Simulation summary

1. monoclinic Li4Sr3Si2N6 [C2/m]: DFT-r2SCAN volume 12.2 Å³ per atom
2. orthorhombic Cs2K2PdTe2Cl2 [Cmmm]: r2SCAN+rVV10 volume 32.9 Å³ per atom
3. tetragonal Ba4Nb12O19 [I4/mmm]: DFT-r2SCAN volume 13.7 Å³ per atom
4. monoclinic Y4In2Se7 [P21/m]: DFT-r2SCAN formation energy -1.72 eV per atom
5. In3AsP2 [Cc]: G0W0 with spin-orbit coupling calculated band gap 0.99 eV
6. (01-11) trigonal CaMg2N2 surface [P-3m1]: DFT-r2SCAN (remark: on (01−11), next to Ca and N) energy of H2's fragments side by side in r2SCAN -0.39 eV
7. cubic Zr3Ta2AlC [Fd-3m]: DFT-PBEsol bulk modulus 147 GPa
8. (001) monoclinic GdAg12Cd11ZnGa11Te36 surface [Cm]: r2SCAN+rVV10 (remark: may be polar) surface energy 0.40 J/m²
9. Sc17HfZr7Al15C32 [Cm]: DFT-r2SCAN volume 12.4 Å³ per atom
10. monoclinic Na3SbO4 [P2/c]: DFT-r2SCAN electronic permittivity by r2SCAN 3.01
11. monoclinic V2S3 [P21/m]: r2SCAN+rVV10 bulk modulus 79 GPa
12. cubic Zr4Ni5Sn4 [P-43m]: DFT-r2SCAN (remark: the magnetic order is undecided) largest atomic moment 0.16 μB, magnetisation 0.01 T, size of the spin polarisation at Fermi level 62 %, lead of parallel spins over the best other order 4 meV per magnetic atom
13. rhombohedral Ba2Be2HfO6 [R-3m]: DFT-r2SCAN formation energy -3.23 eV per atom
14. hexagonal Y7PuB16 [P6/mmm]: DFT-r2SCAN largest atomic moment 4.32 μB, magnetisation 0.00 T, size of the spin polarisation at Fermi level 0.00 %, lead of parallel spins over the best other order -5 meV per magnetic atom
15. (103) chalcopyrite BeSiSb2 surface: r2SCAN+rVV10 (remark: may be polar) surface energy 1.05 J/m²
16. hexagonal Ta2NiAl3 [P63/mmc]: DFT-r2SCAN density 9.52 g/cm³, energy above competing phases -81 meV/atom, cohesive energy 5.76 eV/atom, states at Fermi level 0.29 per eV per atom